When GeSSe (#156) is calculated with SevenNet-l3i5+D3(BJ) (machine-learned potential), the lowest optical phonon frequency at Γ (imaginary shown as negative) is 130.7 1/cm.
We ran SevenNet-l3i5 (machine-learned potential) on Hf₂Zr₂TiO₁₀ (#166) and found that its lowest optical phonon frequency at Γ (imaginary shown as negative) is -165.3 1/cm.
We ran MACE-MPA-0 (machine-learned potential) on ordered Mg₀.₇₅Zn₀.₂₅O (#166) (+0.5% uniaxial strain along [11-20]) and found that its lowest optical phonon frequency at Γ (imaginary shown as negative) is 112.8 1/cm.
When CdMnTe2 (P3m1) is calculated with SevenNet-0 (machine-learned potential) (remark: not the ground state), the lowest optical phonon frequency at Γ (imaginary shown as negative) is 29.85 1/cm.
We ran EAM (force field) on TiMo (Cmmm) (-2.4% uniaxial strain along [010], other dimensions held) (remark: doubtful: it relaxed to a cell whose proportions differ from the given one's by over 8%) and found that its lowest optical phonon frequency at Γ (imaginary shown as negative) is 126.7 1/cm.
We ran MACE-MPA-0 (machine-learned potential) on ordered AlP₀.₅As₀.₅ (#156) (+1% biaxial strain in the (0001) plane) and found that its lowest optical phonon frequency at Γ (imaginary shown as negative) is 96.68 1/cm.
We ran PBE on RuNbO₄ (#65) and found that its lowest optical phonon frequency at Γ (imaginary shown as negative) is -155.9 1/cm.
We ran r²SCAN on ordered Cd₀.₂₅Zn₀.₇₅Se (#156) and found that its lowest optical phonon frequency at Γ (imaginary shown as negative) is 33.75 1/cm.